α-cristobalite SiO2(101) with 4.9 single silanols per nm², etch step (*O)3SiF + HF(g) + H2O(g) → (*O)2SiF2 + *OH + H2O(g) (HF breaking the Si-O back bond, with H2O as the proton's relay; biaxially strained by +4%), 1.76 nm² cell | HSE06-D3(BJ)//r2SCAN+rVV10 (remark: r2SCAN+rVV10 missed its lab check on barriers) | Ea from the adsorbed state: 1.18 eV | transition-state energy relative to the separated reactants: -0.15 eV | ETS − E_products(ads): 0.68 eV | overall barrier including desorption (largest rise from any state to a later one): 1.18 eV
Ge(111) with a monolayer of H (one on each outermost Ge atom), etch step (*Ge)SiH2Cl + HF(g) + H2O(g) → *GeH + H2O(g) + SiH2ClF(g) (HF breaking the last Si-Ge back bond, with H2O as the proton's relay), 1.25 nm² cell | RPBE//r2SCAN+rVV10 (remark: r2SCAN+rVV10 missed its lab check on barriers) | Ea (from the adsorbed state): 0.98 eV | transition-state energy relative to the separated reactants: 0.71 eV | transition-state energy relative to the adsorbed products: 1.62 eV
otherwise bare Si(001)-(2×1) strained −1.5% in plane, reaction SiH2Cl* → SiH2* + Cl* (decomposition of an adsorbed fragment; the group's Cl moves to a surface Si atom that is three or more bonds from its site, and its Si atom bonds to a surface Si atom that is two bonds from its site) at the two atoms of one dimer (Si-SiH2Cl and Si-Cl), 2.29 nm² cell | RPBE//r2SCAN+rVV10 (remark: r2SCAN+rVV10 missed its lab check on barriers; a state with two lone dangling bonds may have a lower, spin-polarized form; the reference surface relaxed to a lower form) | energy barrier: 0.65 eV | backward reaction barrier: 0.85 eV